a mean-field microkinetic model on optB88-vdW//rev-vdW-DF2 (worse than guessing on published processes) run on thermal ALD of Pt on Pt(111) from Pt(acac)2, then Si2H6, doses: 10 Pa for 2 s then 100 Pa for 10 s, with 5 s purges, acac: acetylacetonate (remark: this model missed its lab check; the model has no sink for the precursor's carbon, so any that stays limits growth; saturation is unsure, as dense layers rebuild the surface; no growth of Pt, with solid SiC favoured; that may be false, as this functional puts deposition too far uphill) finished: net Pt growth per cycle (100 °C) = 0.00 atoms/nm², net Pt growth per cycle (200 °C) = 0.00 atoms/nm², net Pt growth per cycle (300 °C) = 0.12 atoms/nm²